polar orthorhombic (Pca21) Hf$_{0.5}$Zr$_{0.5}$O$_{2}$ with Co on 3.12% of the cation sites and compensating vacancies on 1.56% of the O sites, zero pressure, one Zr$_{16}$Hf$_{15}$CoO$_{63}$ SQS by r²SCAN+rVV10 -> mean Bader net atomic charge on cobalt 1.36 e, mean Bader net atomic charge on hafnium 2.73 e, mean Bader net atomic charge on zirconium 2.69 e, mean Bader net atomic charge on oxygen -1.35 e
monoclinic (P21/c) Hf0.5Zr0.5O2 with Co on 9.38% of the cation sites and compensating vacancies on 4.69% of the O sites, stress-free, one quasi-random Zr15Hf14Co3O61 cell by r²SCAN+rVV10 -> mean Bader net atomic charge on cobalt 1.37 e, mean Bader net atomic charge on hafnium 2.71 e, mean Bader net atomic charge on zirconium 2.67 e, mean Bader net atomic charge on oxygen -1.35 e
t-ZrO$_{2}$:Co (P42/nmc) with 3.12% Co on the cation sublattice and 1.56% charge-compensating V_O on the O sublattice, zero pressure, one Zr$_{31}$CoO$_{63}$ SQS by r²SCAN+rVV10 -> mean Bader net atomic charge on cobalt 1.37 e, mean Bader net atomic charge on zirconium 2.69 e, mean Bader net atomic charge on oxygen -1.35 e
HfO$_{2}$ with the monoclinic P21/c structure, Co acceptors on 9.38% of the cation sublattice, O-site vacancies (4.69%) providing charge compensation, zero pressure, one Hf$_{29}$Co$_{3}$O$_{61}$ SQS by r²SCAN+rVV10 -> mean Bader net atomic charge on cobalt 1.37 e, mean Bader net atomic charge on hafnium 2.71 e, mean Bader net atomic charge on oxygen -1.36 e